EV93 run on Cs2PbCl2At2 (I4/mmm), neutral H interstitial, 35-atom cell finished: total spin moment m_s of the cell = 1 μ_B
r2SCAN meta-GGA run on TaVIr2Ge2 (Pm), neutral missing iridium atom (Va(Ir)) (site 6 of 8), 48-atom cell, from the pure elements finished: formation enthalpy = 3.85 eV